Calculated properties

With RPBE ΔSCF on r²SCAN+rVV10 geometries, we obtain for a W atom (in F4W; bonded to 4 F, and to Ta of the surface) of reacted WF6 (split into F4W (on Ta) and 2 × F (on Ta)) on bare Ta(110) surface (coverage 0.81 per nm²) (remark: not checked against measurements; other products may be lower; less sure for a transition metal in a compound) a core-level W 4f7/2 binding-energy shift (relative to W bonded to 6 F in gaseous WF6, after adding the adsorbate-free surface's work function) of -8.19 eV.
With HSE06 ΔSCF on r²SCAN+rVV10 geometries, we obtain for a W atom (in a molecule with no bond to the surface; bonded to 4 N) of intact adsorbed W(NtBu)2(NMe2)2 on (0001) face of beta-Si3N4 bearing 6.0 NH2 and 6.0 NH species per square nanometre (coverage 0.67 per nm²) (remark: not checked against measurements; less sure for a transition metal in a compound) a core-level W 4f7/2 binding-energy shift (relative to W bonded to 4 N in gaseous W(NtBu)2(NMe2)2) of -0.64 eV.
With RPBE ΔSCF on r²SCAN+rVV10 geometries, we obtain for a W atom (in Cl4W; bonded to 4 Cl, and to 5 Ti of the surface) of the adsorbed product of the step WCl5 → WCl4* + Cl* on bare Ti(0001) surface (coverage 0.84 per nm²) (remark: not checked against measurements; the product may have lower forms; less sure for a transition metal in a compound) a core-level W 4f7/2 binding-energy shift (relative to W bonded to 6 F in gaseous WF6, after adding the adsorbate-free surface's work function) of -9.62 eV.
With PBEsol ΔSCF on r²SCAN+rVV10 geometries, we obtain for a W atom (in F5W; bonded to 5 F, and to O of the surface) of the adsorbed product of the step O-H* + WF6 → O-WF5* + HF on hydroxylated rutile SnO2(110) with 4.7 terminal and 4.7 bridging OH per nm² (coverage 0.78 per nm²) (remark: not checked against measurements; the product may have lower forms; less sure, as electrons probably drifted into a level that the hole pulls down; less sure for a transition metal in a compound) a core-level W 4f7/2 binding-energy shift (relative to W bonded to 6 F in gaseous WF6) of -3.30 eV.
With PBEsol ΔSCF on r²SCAN+rVV10 geometries, we obtain for a W atom (in Cl4W; bonded to 4 Cl, and to 3 Cu of the surface) of the adsorbed product of the step WCl5 → WCl4* + Cl* on bare Cu(100) surface (coverage 0.99 per nm²) (remark: not checked against measurements; may be in another magnetic state; the product may have lower forms; less sure for a transition metal in a compound) a core-level W 4f7/2 binding-energy shift (relative to W bonded to 6 F in gaseous WF6, after adding the adsorbate-free surface's work function) of -8.83 eV.
With RPBE ΔSCF on r²SCAN+rVV10 geometries, we obtain for a W atom (bonded to 6 F, and to Co of the surface) of intact adsorbed WF6 on bare Co(0001) surface (coverage 1.19 per nm²) (remark: not checked against measurements; partly dissociated, with a bond stretched by over 18%; about the mean of a spin-split line; less sure for a transition metal in a compound) a core-level W 4f7/2 binding-energy shift (relative to W bonded to 6 F in gaseous WF6, after adding the adsorbate-free surface's work function) of -6.50 eV.